Computed values

With r2SCAN meta-GGA, we obtain for Sc2W2BC2 [P1] (+0.8% biaxial strain in the (001) plane) an average DOS within approximately ±0.4 eV of the Fermi level of 0.405 states/eV per atom, an E(ε) − E(0) of 2.126 meV/atom and a mean biaxial stress (tension positive) of 3.144 GPa. Calculations on rhombohedral Cr6Fe7 [R-3m, no. 166] (on the lattice of Fe7Mo6) with DFT (PBEsol) (remark: doubtful) yield an average DOS within approximately ±0.4 eV of the Fermi level of 1.412 states/eV per atom, a near-EF spin polarization of -2.11 % and a largest single-site spin moment (m_max) of 1.906 Bohr magnetons. With HSE06 hybrid DFT, we obtain for hexagonal LaPdSb [P63/mmc, no. 194] an average DOS within approximately ±0.4 eV of the Fermi level of 0.315 states/eV per atom. Calculations on Bi2SbTe4 [Imma] with HSE06 hybrid DFT yield an average DOS within approximately ±0.4 eV of the Fermi level of 0.332 states/eV per atom. With r2SCAN meta-GGA, we obtain for tetragonal Ge3Nb5 [I4/mcm, no. 140] (at 5 GPa) an average DOS within approximately ±0.4 eV of the Fermi level of 0.404 states/eV per atom. Calculations on trigonal MoO6RbTe [P-31m, no. 162] with r2SCAN meta-GGA yield an average DOS within approximately ±0.4 eV of the Fermi level of 0.220 states/eV per atom, a near-EF spin polarization of 51.09 %, a largest single-site spin moment (m_max) of 0.618 Bohr magnetons and an energy relative to the P312 ordering of 37.24 meV/atom. With AM05, we obtain for tetragonal INiO3Sr2 [P4/nmm, no. 129] an average DOS within approximately ±0.4 eV of the Fermi level of 0.560 states/eV per atom, a near-EF spin polarization of 3.17 % and a largest single-site spin moment (m_max) of 0.592 Bohr magnetons. Calculations on Ti5CuNi2 [I4/mmm] with r²SCAN+rVV10 yield an average DOS within approximately ±0.4 eV of the Fermi level of 1.444 states/eV per atom.